Computed values

Task: estimate the r²SCAN+rVV10 result for wurtzite AlN with 33.3% Gd on the cation sublattice ((0001) film at +1% biaxial strain, one quasi-random Al32Gd16N48 cell, uniform polarization reversal through the layered hexagonal structure) (remark: 4f levels left out).
Answer: volume per cation site at the transition state 24.70 Å^3, c/a ratio at the saddle point 1.473 and calculated band-gap energy (at the transition state) 1.74 eV

Task: estimate the r²SCAN+rVV10 result for HfO2 (polar orthorhombic, Pca2_1) co-doped with Al on 6.25% and Si on 3.12% of cation sites, with charge-compensating vacancies on 1.56% of the O sublattice (stress-free, one quasi-random Hf29Al2SiO63 cell, uniform polarization reversal through the tetragonal structure) (remark: the tetragonal structure is distorted).
Answer: volume per cation site at the transition state 32.95 Å^3 and calculated band-gap energy (at the transition state) 4.14 eV

Task: estimate the r²SCAN+rVV10 result for wurtzite AlN with Mg on 8.33% of the cation sites and Ti on 8.33% of the cation sites ((0001) film at 0% biaxial strain, one quasi-random Al40Mg4Ti4N48 cell, uniform polarization reversal through the layered hexagonal structure).
Answer: volume per cation site at the transition state 18.88 Å^3, c/a ratio at the saddle point 1.399 and calculated band-gap energy (at the transition state) 1.32 eV

Task: estimate the r²SCAN+rVV10 result for Pca2₁ ZrO2 with 6.25% Gd on cation sites, compensated by vacancies on 1.56% of O sites ((001) film at -3% biaxial strain, one quasi-random Zr30Gd2O63 cell, lowest unconstrained path found for polarization reversal in 32 formula units) (remark: 4f levels left out).
Answer: volume per cation site at the transition state 33.01 Å^3 and calculated band-gap energy (at the transition state) 4.20 eV

Q: What does r²SCAN+rVV10 give for Be-Ge co-doped wurtzite AlN with 16.7% Be and 16.7% Ge on the cation sites (stress-free, one quasi-random Al32Be8Ge8N48 cell)?
A: The average volume per cation is 20.09 Å^3, the c/a ratio is 1.610 and the average internal parameter u is 0.3798.

Task: estimate the r²SCAN+rVV10 result for Gd,Ta co-doped antipolar orthorhombic Pbca HfO2 with 12.5% Gd and 12.5% Ta on the cation sites (stress-free, one quasi-random Hf24Gd4Ta4O64 cell).
Answer: average volume per cation 33.46 Å^3

Q: What does r²SCAN+rVV10 give for HfO2 in the tetragonal P42/nmc structure with Ba replacing 3.12% of the cations, charge-balanced by vacancies on 1.56% of the O sites (clamped to the polar phase's (111) plane at -1% biaxial strain, in its own lowest orientation, one quasi-random Hf31BaO63 cell) (remark: the tetragonal cell is distorted, and is tetragonal only on average)?
A: The average volume per cation is 32.92 Å^3 and the σ_in-plane, mean (+ tensile, − compressive) is -3.8 GPa.

Q: What does r²SCAN+rVV10 give for polar orthorhombic ZrO2 (space group 29) with a cation-site Ge fraction of 6.25% ((111) film at -2% biaxial strain, one quasi-random Zr30Ge2O64 cell, lowest unconstrained path found for polarization reversal in 32 formula units)?
A: The volume per cation site at the transition state is 33.21 Å^3 and the calculated band-gap energy (at the transition state) is 4.35 eV.

Q: What does r²SCAN+rVV10 give for rock-salt Al0.75Sc0.25N co-doped with 2.08 at.% Ca and 2.08 at.% Zr (cation basis) (stress-free, one quasi-random Al34Sc12ZrCaN48 cell)?
A: The average volume per cation is 18.58 Å^3.

Task: estimate the r²SCAN+rVV10 result for antipolar orthorhombic (Pbca) Hf0.5Zr0.5O2 with Mg on 3.12% of the cation sites and compensating vacancies on 1.56% of the O sites (clamped to the polar phase's (001) plane at 0% biaxial strain, in its own lowest orientation, one quasi-random Zr16Hf15MgO63 cell).
Answer: average volume per cation 33.44 Å^3 and σ_in-plane, mean (+ tensile, − compressive) 1.6 GPa

Q: What does r²SCAN+rVV10 give for the antipolar Pbca phase of ZrO2 with Ba substituted on 3.12% of the cation sites and 1.56% of the O sites vacant for charge compensation (clamped to the polar phase's (001) plane at -3% biaxial strain, in its own lowest orientation, one quasi-random Zr31BaO63 cell)?
A: The average volume per cation is 33.57 Å^3 and the σ_in-plane, mean (+ tensile, − compressive) is -3.4 GPa.

Q: What does r²SCAN+rVV10 give for polar orthorhombic (Pca21) ZrO2 with Sc on 6.25% of the cation sites and compensating vacancies on 1.56% of the O sites (clamped to the polar phase's (111) plane at -1% biaxial strain, in its own lowest orientation, one quasi-random Zr30Sc2O63 cell)?
A: The average volume per cation is 33.53 Å^3 and the σ_in-plane, mean (+ tensile, − compressive) is -3.6 GPa.

Task: estimate the r²SCAN+rVV10 result for tetragonal (P42/nmc) HfO2 with Dy on 12.5% of the cation sites and compensating vacancies on 3.12% of the O sites (stress-free, one quasi-random Hf28Dy4O62 cell) (remark: the tetragonal cell is distorted, and is tetragonal only on average).
Answer: average volume per cation 33.45 Å^3

Q: What does r²SCAN+rVV10 give for GaN with dual cation substitution by Zn (12.5%) and Zr (12.5%) in the layered-hexagonal (h-BN-type) phase, layers held planar (stress-free, one quasi-random Ga36Zn6Zr6N48 cell)?
A: The average volume per cation is 23.20 Å^3 and the c/a ratio is 1.402.

Task: estimate the r²SCAN+rVV10 result for B-substituted GaN in the layered hexagonal phase, kept flat, with B at 4.17% cation-site occupancy (clamped to the wurtzite phase's (0001) plane at -1% biaxial strain, one quasi-random Ga46B2N48 cell).
Answer: average volume per cation 22.17 Å^3, c/a ratio 1.687 and σ_in-plane, mean (+ tensile, − compressive) -21.8 GPa

Task: estimate the r²SCAN+rVV10 result for In,Nb co-doped antipolar orthorhombic Pbca ZrO2 with 6.25% In and 6.25% Nb on the cation sites (stress-free, one quasi-random Zr28In2Nb2O64 cell).
Answer: average volume per cation 33.52 Å^3

Task: estimate the r²SCAN+rVV10 result for wurtzite GaN with La on 16.7% of the cation sites ((0001) film at -2% biaxial strain, one quasi-random Ga40La8N48 cell).
Answer: average volume per cation 24.69 Å^3, c/a ratio 1.666, average internal parameter u 0.3737 and σ_in-plane, mean (+ tensile, − compressive) -6.7 GPa

Q: What does r²SCAN+rVV10 give for rock salt ZnO with Mg on 8.33% of the cation sites (stress-free, one quasi-random Zn44Mg4O48 cell)?
A: The average volume per cation is 19.18 Å^3.

Task: estimate the r²SCAN+rVV10 result for tetragonal (P42/nmc) Hf0.5Zr0.5O2 co-doped with Al on 12.5% and Ti on 6.25% of the cation sites, with compensating vacancies on 3.12% of the O sites (stress-free, one quasi-random Hf13Zr13Al4Ti2O62 cell).
Answer: average volume per cation 32.83 Å^3

Q: What does r²SCAN+rVV10 give for wurtzite AlN with In on 4.17% of the cation sites and Gd on 4.17% of the cation sites (stress-free, one quasi-random Al44In2Gd2N48 cell)?
A: The average volume per cation is 21.69 Å^3, the c/a ratio is 1.597 and the average internal parameter u is 0.3825.

Q: What does r²SCAN+rVV10 give for orthorhombic Pca2₁ HfO2 ((111) film at -2% biaxial strain, uniform polarization reversal with oxygen crossing the cation planes, through Pbcm)?
A: The volume per cation site at the transition state is 31.76 Å^3 and the calculated band-gap energy (at the transition state) is 4.99 eV.

Task: estimate the r²SCAN+rVV10 result for tetragonal (P42/nmc) ZrO2 co-doped with La on 3.12% and Y on 3.12% of the cation sites, with compensating vacancies on 1.56% of the O sites (stress-free, one quasi-random Zr30LaYO63 cell).
Answer: average volume per cation 33.98 Å^3

Task: estimate the r²SCAN+rVV10 result for Pca2₁ ZrO2 with 3.12% Zn on cation sites, compensated by vacancies on 1.56% of O sites (stress-free, one quasi-random Zr31ZnO63 cell, uniform polarization reversal with the polar and spacer layers swapping roles).
Answer: volume per cation site at the transition state 34.04 Å^3 and calculated band-gap energy (at the transition state) 4.14 eV

Task: estimate the r²SCAN+rVV10 result for Pca2₁ HfO2 with 3.12% Sr on cation sites, compensated by vacancies on 1.56% of O sites ((111) film at +2% biaxial strain, one quasi-random Hf31SrO63 cell, uniform polarization reversal with oxygen crossing the cation planes, through Pbcm).
Answer: volume per cation site at the transition state 33.57 Å^3 and calculated band-gap energy (at the transition state) 3.97 eV